We ran HSE on PtHg (space group P4/mmm) (geometry optimized at the r²SCAN level) and found that its (ρ₀λ)_a, constant mean free path is 15.5 ×10⁻¹⁶ Ω m², its ρλ along the c axis at constant λ is 8.62 ×10⁻¹⁶ Ω m² and its ρ_0λ from the directionally averaged conductivity in the constant-mean-free-path approximation is 12.2 ×10⁻¹⁶ Ω m².
When Ta (space group Im-3m) (geometry optimized at the r²SCAN level) is calculated with GGA-PBEsol, the product of bulk resistivity and electron mean free path, ρ₀λ, for constant mean free path is 4.21 ×10⁻¹⁶ Ω m².
We ran LAK on ScRhGe (space group Pnma) (r2SCAN-relaxed structure, b < a < c) and found that its (ρ₀λ)_a, constant mean free path is 36.3 ×10⁻¹⁶ Ω m², its b-axis ρ₀λ figure of merit in the constant-mean-free-path approximation is 21.3 ×10⁻¹⁶ Ω m², its ρλ along the c axis at constant λ is 29.4 ×10⁻¹⁶ Ω m² and its ρ_0λ from the directionally averaged conductivity in the constant-mean-free-path approximation is 27.7 ×10⁻¹⁶ Ω m².
When YRhSi (space group Pnma) (r2SCAN-relaxed structure, b < a < c) is calculated with r²SCAN, the (ρ₀λ)_a, constant mean free path is 29.3 ×10⁻¹⁶ Ω m², the b-axis ρ₀λ figure of merit in the constant-mean-free-path approximation is 15.5 ×10⁻¹⁶ Ω m², the ρλ along the c axis at constant λ is 27.1 ×10⁻¹⁶ Ω m² and the ρ_0λ from the directionally averaged conductivity in the constant-mean-free-path approximation is 22.2 ×10⁻¹⁶ Ω m².
When RhTe (space group P63/mmc) (r2SCAN structure) is calculated with LAK, the (ρ₀λ)_a, constant mean free path is 12.9 ×10⁻¹⁶ Ω m², the ρλ along the c axis at constant λ is 7.75 ×10⁻¹⁶ Ω m² and the ρ_0λ from the directionally averaged conductivity in the constant-mean-free-path approximation is 10.6 ×10⁻¹⁶ Ω m².
We ran LAK on γ-TiAl (space group P4/mmm) (remark: not checked against measurements) and found that its (ρ₀λ)_a, constant mean free path is 8.62 ×10⁻¹⁶ Ω m², its ρλ along the c axis at constant λ is 10.5 ×10⁻¹⁶ Ω m² and its product of bulk resistivity and electron mean free path, averaged over current directions, with constant mean free path is 9.16 ×10⁻¹⁶ Ω m².
When ZrCoP (space group Pnma) (r2SCAN-relaxed structure, b < a < c) is calculated with HSE (remark: its Fermi surface is small, so slight doping could change this greatly), the (ρ₀λ)_a, constant mean free path is 224 ×10⁻¹⁶ Ω m², the b-axis ρ₀λ figure of merit in the constant-mean-free-path approximation is 104 ×10⁻¹⁶ Ω m², the ρλ along the c axis at constant λ is 184 ×10⁻¹⁶ Ω m² and the ρ_0λ from the directionally averaged conductivity in the constant-mean-free-path approximation is 154 ×10⁻¹⁶ Ω m².
We ran r2SCAN+SOC on YNi₂Ge₂ (space group I4/mmm) (geometry optimized at the r²SCAN level) and found that its (ρ₀λ)_a, constant mean free path is 12.4 ×10⁻¹⁶ Ω m², its ρλ along the c axis at constant λ is 9.49 ×10⁻¹⁶ Ω m² and its ρ_0λ from the directionally averaged conductivity in the constant-mean-free-path approximation is 11.2 ×10⁻¹⁶ Ω m².